First-principles data

Task: estimate the optB86b-vdW result for a bilayer of WSiGeN4 (N-Ge-N-W-N-Si-N from the bottom) on WSi2N4 sliding from AbBcBbA BcCaCcB to AbBcBbA CaAbAaC stacking (stacking written from the bottom layer up, anion sites capitalized, lattice mismatch fully accommodated by strain) (remark: not checked against measurements).
Answer: lattice constant 2.932 Å, change in the electrostatic potential step (vacuum above minus below) -226.1 mV, switchable 2D polarization (half the magnitude of the change in the vertical dipole per area) 1.001 pC/m and peak interlayer shear stress (out of AbBcBbA BcCaCcB stacking) 568 MPa

Q: What does r2SCAN+rVV10 give for a bilayer of GaSe-type In2SSe (S-In-In-Se from the bottom) on GaSe-type In2SSe (Se-In-In-S from the bottom) sliding from AbbA BccB to AbbA CaaC stacking (sites lettered from the bottom, anions in capitals) (remark: not checked against measurements)?
A: The lattice constant (fixed at the lone layer's) is 3.930 Å, the magnitude of the electrostatic potential step across a lone GaSe-type In2SSe layer on this lattice is 0.173 V, the change in the electrostatic potential step (vacuum above minus below) is -68.5 mV, the switchable 2D polarization (half the magnitude of the change in the vertical dipole per area) is 0.303 pC/m, the interlayer binding energy is 15.23 meV/Å² and the sliding barrier is 22.61 meV per unit cell.

Q: What does r2SCAN+rVV10 give for a parallel bilayer of CdI2-type ZnI2 sliding from AbC AbC to AbC BcA stacking (stacking order: bottom → top, anions: uppercase)?
A: The lattice constant (fixed at the lone layer's) is 4.033 Å.